At the scalar-relativistic ωB97M-V level, the S + Sr system (two neutral atoms in free space) (lowest electronic state found, relative to the separate atoms) (remark: not checked against measurements) shows an interaction energy (1.8 Å apart) of 2.730 eV, an interaction energy (2 Å apart) of -1.205 eV and an interaction energy (2.2 Å apart) of -2.928 eV.